{"formula": "pristine Cu(111)", "case": "surface Cu atom (bonded to 9 Cu, and to N of the adsorbate; 0.1 Å above the adsorbate-free surface's top heavy atom; one of 3 alike) beside reacted FNO (split into F (on Cu) and NO (on Cu)), at a coverage of 1.14/nm²", "xc": "r2SCAN+rVV10", "remark": "other products may be lower", "length of the shortest copper–copper bond [Å]": 2.48, "longest Cu–Cu bond [Å]": 2.63, "Cu–N bond length to the adsorbate [Å]": 1.96}